When a Ga atom (bonded to 4 O; 2.96 Å from the defect) at an O vacancy holding one H (charge +1; as H on metal; the missing O was bonded to 2 In and 1 Ga; nearest metals Ga at 2.0 Å, In at 2.1 Å, In at 2.7 Å, Ga at 3.0 Å and Zn at 3.3 Å) in a-InGaZnO$_4$ (low density, 5.53 g/cc) is calculated with LAK on r2SCAN geometries (remark: such values missed their lab check; a learned potential made the glass), the ⁷¹Ga quadrupolar coupling constant C_Q is -14.1 MHz.

We ran LAK on r2SCAN geometries on a Ga atom (bonded to 5 O; to 4 O without the defect; 2.58 Å from the defect) at interstitial H (charge -1; as a hydroxyl; nearest metals Ga at 2.4 Å, Zn at 2.4 Å, Ga at 2.6 Å, In at 2.8 Å and Zn at 2.9 Å) in In-Ga-Zn oxide (amorphous, 2:2:1 metal atomic ratio) (remark: such values missed their lab check; a learned potential made the glass; it may ionize in a larger cell; metals trap two of the electrons, and in HSE06 such forms are almost never as stable as charge +1) and found that its ⁷¹Ga quadrupolar coupling constant C_Q is -20.3 MHz.

We ran DFT (r2SCAN) on a Ga atom (bonded to 4 O; 3.43 Å from the defect) at an O vacancy (charge 0; the missing O was bonded to 4 Ga; nearest metals Ga at 1.5 Å, Ga at 1.8 Å, Ga at 2.3 Å, Ga at 2.3 Å and Ga at 3.4 Å) in a-Ga$_2$O$_3$ (remark: such values missed their lab check; a learned potential made the glass) and found that its ⁷¹Ga quadrupolar coupling constant C_Q is -22.6 MHz and its electric field gradient asymmetry parameter is 0.69.

We ran DFT (r2SCAN) on a Ga atom (bonded to 4 O; 3.15 Å from the defect) at interstitial H (charge -1; as H on metal; nearest metals Ga at 1.5 Å, In at 1.9 Å, In at 3.1 Å, Ga at 3.2 Å and Ga at 3.2 Å) in non-crystalline In-Ga oxide of metal composition In:Ga = 1:1 (remark: such values missed their lab check; a learned potential made the glass; usually not the lowest form at this charge; the sign means little, as η is near 1) and found that its ⁷¹Ga quadrupolar coupling constant C_Q is -15.8 MHz and its electric field gradient asymmetry parameter is 0.92.

When a Ga atom (bonded to 4 O; to 5 O without the defect; 2.38 Å from the defect) at an O vacancy holding two H (charge +2; as one H on metal and a hydroxyl; the missing O was bonded to 1 In, 2 Ga and 1 Zn; nearest metals Zn at 1.8 Å, In at 2.0 Å, Ga at 2.4 Å, Ga at 2.8 Å and Ga at 3.2 Å) in In-Ga-Zn oxide (amorphous, 1:2:1 metal atomic ratio) is calculated with LAK on r2SCAN geometries (remark: such values missed their lab check; a learned potential made the glass; includes a lasting rearrangement of the glass), the ⁷¹Ga quadrupolar coupling constant C_Q is 23.1 MHz.

We ran HSE06 on r2SCAN geometries on a Ga atom (bonded to 4 O; 1.91 Å from the defect) at an O vacancy (charge +2; the missing O was bonded to 3 Ga; nearest metals Ga at 1.9 Å, Ga at 1.9 Å, Ga at 2.4 Å, Zn at 2.7 Å and Zn at 3.1 Å) in In-Ga-Zn oxide (amorphous, 1:3:2 metal atomic ratio) (remark: such values missed their lab check; a learned potential made the glass) and found that its ⁷¹Ga quadrupolar coupling constant C_Q is -27.5 MHz.

When a Ga atom (bonded to 4 O; 3.17 Å from the defect) at interstitial H (charge -1; as a hydroxyl; nearest metals Zn at 2.5 Å, Zn at 2.5 Å, Zn at 2.5 Å, Zn at 2.6 Å and Zn at 3.1 Å) in amorphous In-Ga-Zn oxide (In:Ga:Zn = 1:1:4) is calculated with DFT (r2SCAN) (remark: such values missed their lab check; a learned potential made the glass; metals trap two of the electrons, and in HSE06 such forms are almost never as stable as charge +1), the ⁷¹Ga quadrupolar coupling constant C_Q is -6.3 MHz and the electric field gradient asymmetry parameter is 0.22.

When a Ga atom (with a share of the trapped electrons; neighbours O at 1.82, 1.88 and 1.93 Å; nearest metal Ga at 2.35 Å; 4.18 Å from the defect) at interstitial H (charge -1; as a hydroxyl; nearest metals Zn at 2.3 Å, Zn at 2.4 Å, Ga at 2.4 Å, Zn at 2.7 Å and Zn at 2.9 Å) in In-Ga-Zn oxide (amorphous, 1:3:6 metal atomic ratio) is calculated with DFT (r2SCAN) (remark: such values missed their lab check; a learned potential made the glass; metals trap two of the electrons, and in HSE06 such forms are almost never as stable as charge +1), the ⁷¹Ga quadrupolar coupling constant C_Q is -22.0 MHz and the electric field gradient asymmetry parameter is 0.86.

When a Ga atom (bonded to 4 O; 3.57 Å from the defect) at interstitial H (charge +1; as a hydroxyl; nearest metals Ga at 2.2 Å, Ga at 2.3 Å, Ga at 2.6 Å, Ga at 2.8 Å and Ga at 3.4 Å) in non-crystalline Ga-Zn oxide of metal composition Ga:Zn = 2:1 is calculated with DFT (r2SCAN) (remark: such values missed their lab check; a learned potential made the glass), the ⁷¹Ga quadrupolar coupling constant C_Q is 22.6 MHz and the electric field gradient asymmetry parameter is 0.39.